When NdN (cubic, Fm-3m) is measured, the density is 7.69 g/cm³ (theoretical density).
Task: estimate the r2SCAN result for NaCl-type neodymium nitride (no spin).
Answer: density 7.66 g/cm³

Task: estimate the r2SCAN result for Y<sub>2</sub>ON (R-3m).
Answer: density 6.08 g/cm³, energy above competing phases 27 meV/atom, cohesive energy 6.56 eV/atom and states at Fermi level 0.25 per eV per atom